compound	space group	system	functional	result
Ag2BaSiSe2Te2 (1 1 0) surface	#42	10.9 Å film	rMS-RPBEl	electron affinity χ 3.4 eV
Ga2InAsSb2 (0 1 0) surface	#8	8.6 Å film	GAM	theoretical energy gap 0.9 eV
PbTe2 (0 0 1) surface	#58	11.8 Å film	r2SCAN meta-GGA	electron affinity χ 4.2 eV
Ir6ScYB	#216	-	HSE06 hybrid DFT	longitudinal sound speed in the polycrystalline material 5.289 km s⁻¹; S-wave velocity of the polycrystalline material 2.995 km s⁻¹; Debye temperature derived from elastic moduli 405.5 K